When substitutional Ca on the Hf site paired with substitutional Nb on the Hf site (Ca_Hf–Nb_Hf) in monoclinic hafnia (charge -2, spin 1/2, about C1 symmetry, nucleus: Nb with 7 O at 1.95 to 2.27 Å, part of the defect and with the most spin) is calculated with DFT-HSE06 (remark: not checked against measurements), the eQV_zz/h of the ⁹³Nb nucleus is -112 MHz and the asymmetry parameter of the electric-field-gradient (EFG) tensor is 0.69. We ran DFT-HSE06 on Ga on Sn's site next to Nb on Sn's site in rutile SnO2 (P42/mnm) (charge +1, spin 1/2, about Cs symmetry, nucleus: Nb with 6 O at 1.86 to 2.09 Å, part of the defect, 4.81 Å from the atom with the most spin) (remark: not checked against measurements) and found that its eQV_zz/h of the ⁹³Nb nucleus is 49.7 MHz and its asymmetry parameter of the electric-field-gradient (EFG) tensor is 0.69. We ran DFT-HSE06 on Nb on Zr's site next to a vacancy of O in monoclinic ZrO2 (P21/c) (charge +2, spin 1/2, on the O site with 3 Zr at a mean 2.09 Å, about C1 symmetry, nucleus: Nb with 6 O at 1.93 to 2.24 Å, part of the defect and with the most spin) (remark: not checked against measurements) and found that its eQV_zz/h of the ⁹³Nb nucleus is 87.2 MHz and its asymmetry parameter of the electric-field-gradient (EFG) tensor is 0.87.